crystal  space group  functional  remark  enthalpy of mixing ΔH_mix from the Pmma end members AuHg3O2 and AuHg3S2 [meV/atom]
Au2Hg6SO3  Pmm2  PBE+D3(BJ)  doubtful: the cell and its end members may not have kept one structure  29.26
Au2Hg6S3O  Pmm2  PBE+D3(BJ)  doubtful: the cell and its end members may not have kept one structure  1.939